compound & space group & case & theory & remark & result \\
\hline
trigonal Zr2O & P-3m1, #164 & - & LAK & - & density of states within about 0.2 eV of the Fermi level 0.276 states/eV per atom; mean Fermi velocity 5.956 10⁵ m/s \\
V2MoO6 & P-31m & +3.6% biaxial strain in the (0001) plane & DFT (r2SCAN) & - & density of states within about 0.2 eV of the Fermi level 0.336 states/eV per atom; spin polarisation near the Fermi level 100 %; largest spin moment on one atom 1.516 μB; energy relative to the unstrained cell 28.49 meV/atom; mean in-plane stress, positive in tension 12.59 GPa \\
Mn2CoMg & F-43m & - & WC & doubtful & density of states within about 0.2 eV of the Fermi level 1.047 states/eV per atom; mean Fermi velocity 1.483 10⁵ m/s; spin polarisation near the Fermi level 87.42 %; largest spin moment on one atom 2.692 μB \\
trigonal GaAl2Fe3 & P-3m1, #164 & - & DFT (r2SCAN) & - & density of states within about 0.2 eV of the Fermi level 0.757 states/eV per atom; spin polarisation near the Fermi level -53.87 %; largest spin moment on one atom 2.372 μB \\
rhombohedral Pd3Rh2 & R-3m, #166 & at a pressure of 2 GPa & WC & - & density of states within about 0.2 eV of the Fermi level 1.739 states/eV per atom \\
TiNbN & P4/nmm & - & DFT (PBEsol) & - & density of states within about 0.2 eV of the Fermi level 0.522 states/eV per atom; shear modulus (Hill average) 84.97 GPa; Young's modulus (Hill average) 227.4 GPa; elastic constant C11 357.5 GPa; elastic constant C12 202.2 GPa; elastic constant C13 153.1 GPa \\
PdPt4Ni3 & I4/mmm & - & DFT (r2SCAN) & - & density of states within about 0.2 eV of the Fermi level 0.861 states/eV per atom; spin polarisation near the Fermi level -54.45 %; largest spin moment on one atom 1.033 μB \\
orthorhombic Co2La2MgLiSi4 & C222, #21 & - & HSEsol & doubtful & density of states within about 0.2 eV of the Fermi level 0.231 states/eV per atom; spin polarisation near the Fermi level -4.78 % \\
rhombohedral Nb5TiC3 & R3, #146 & - & DFT (PBEsol) & - & density of states within about 0.2 eV of the Fermi level 0.632 states/eV per atom \\
monoclinic HfSbO4 & C2/m, #12 & - & r2SCAN+D3(BJ) & - & density of states within about 0.2 eV of the Fermi level 0.361 states/eV per atom \\
ZrIrCuIn & F-43m & - & DFT (PBEsol) & - & density of states within about 0.2 eV of the Fermi level 0.702 states/eV per atom; mean Fermi velocity 3.688 10⁵ m/s; shear modulus (Hill average) 42.10 GPa; Young's modulus (Hill average) 116.7 GPa; elastic constant C11 193.9 GPa; elastic constant C12 158.3 GPa \\
Zr4TaN4 & I4/m & - & DFT (r2SCAN) & - & density of states within about 0.2 eV of the Fermi level 0.282 states/eV per atom \\